First-principles data

Formula & Symmetry & Functional & Remark & Result \\
\hline
Au6InSn & P-6m2 & GGA-PBEsol & without LO-TO splitting & highest phonon wavenumber at q = 0 (without LO–TO splitting) 146 cm^-1 \\
tetragonal Nb₃Ta₄ & No. 139 & optB88-vdW & - & DOS near EF (about ±0.2 eV) 1.514 states/eV per atom \\